Formula & Space group & Functional & Energy of formation [eV per atom] \\
\hline
Al$_3$Ru$_6$NbTi$_2$ & P$\bar{3}$m1, no. 164 & DFT-r2SCAN & -0.81 \\